## Sr₂Au (I4/mcm)
DFT (r2SCAN) results
ρλ along the c-axis: 18.11 10⁻¹⁶ Ω m²

## ZnAgCu (I4mm)
DFT (r2SCAN) results
ρλ along the c-axis: 9.522 10⁻¹⁶ Ω m²

## ZnTiTa (P4/nmm)
DFT (r2SCAN) results
ρλ along the c-axis: 30.30 10⁻¹⁶ Ω m²

## Mg₄AuCu (I422)
DFT-PBEsol results
ρλ along the c-axis: 11.43 10⁻¹⁶ Ω m²